r2SCAN gives NbCrO<sub>4</sub> [I4<sub>1</sub>md, no. 109] a volume of 10.9 Å^3/atom.